Simulation summary

With r2SCAN, we obtain for interstitial F at the coincidence interface of C54 TiSi2(001) with Ru(0001) (most stable interstitial site, one solute atom per 0.79 nm², matched at 1:3 surface cells, rotated by 29.9°, Ru strained by 2% and 1.4%, with a the shortest axis and c the longest) (remark: not checked against measurements; an idealized interface, with no sites tried inside the Ru) an interstitial segregation energy with respect to bulk TiSi₂ (negative if segregation is exothermic) of -0.45 eV.
Calculations on O on an interstitial site at the (113) twin boundary in C54-structured TiSi₂ (most stable interstitial site, one solute atom per 0.72 nm², with a the shortest axis and c the longest) with r2SCAN (remark: not checked against measurements) yield an interstitial segregation energy with respect to bulk TiSi₂ (negative if segregation is exothermic) of -2.10 eV.
With PBEsol, we obtain for interstitial N at the coincidence interface of C54 TiSi2(001) with Si-terminated 3C-SiC(111) (one solute atom per 0.59 nm², matched at 3:7 surface cells, rotated by 10.7°, SiC strained by 1.6% and 1%, with a the shortest axis and c the longest) (remark: not checked against measurements; an idealized interface, with no sites tried inside the SiC) a most negative segregation energy from an interstitial site in bulk TiSi₂ (negative if segregation is favoured) of -2.30 eV.
With PBEsol, we obtain for F (interstitial) at the TiSi₂(001)∥TiN(111) coincidence interface (Strukturbericht C54 TiSi₂, Ti-terminated TiN) (one solute atom per 1.38 nm², matched at 7:19 surface cells, rotated by 4.2°, TiN strained by -3.1% and -3.6%, with a the shortest axis and c the longest) (remark: not checked against measurements; an idealized interface, with no sites tried inside the TiN; the host has moments that may be an artifact; the interface was relaxed in a higher electronic state) a most negative segregation energy from an interstitial site in bulk TiSi₂ (negative if segregation is favoured) of -2.66 eV.